BGe₁₅Nb₃₁W in Cm, No. 8 was studied in r²SCAN, where its formation energy from the elements equals -0.5 eV/atom. Within r²SCAN, ZnAl3GeN5 in P21 is found to have a formation energy from the elements of -1.1 eV/atom. Sr3Bi2O6 in R-3 was studied in r²SCAN, where its formation energy from the elements equals -2.2 eV/atom. Within r2SCAN+rVV10, Al₂S₄Sn in Cccm, No. 66 is found to have a formation energy from the elements of -1.0 eV/atom. Within r²SCAN, N₂TaZr in R3̄m, No. 166 is found to have a formation energy from the elements of -1.5 eV/atom. ordered Ba₀.₂Ca₀.₈Te in R3̄m, No. 166 was studied in r2SCAN+rVV10, where its formation energy from the elements equals -1.9 eV/atom. MgMn4Sc3Ti4O16 in P2/m was studied in r²SCAN, where its formation energy from the elements equals -3.0 eV/atom. CuInNiPt in Pmmm, No. 47 was studied in r²SCAN, where its formation energy from the elements equals -0.3 eV/atom. Within r²SCAN, Ti6C5F in P-3m1 is found to have a formation energy from the elements of -1.2 eV/atom. LaCuTe2 in Pnma was studied in r2SCAN+rVV10, where its formation energy from the elements equals -1.1 eV/atom. Within r²SCAN, Ag₂In₂Li₃O₁₀Sc₃ in P3̄m1, No. 164 is found to have a formation energy from the elements of -2.4 eV/atom. Within r2SCAN+U, CuMg₃₀O₃₂Sr in P4/mmm, No. 123 is found to have a formation energy from the elements of -2.9 eV/atom.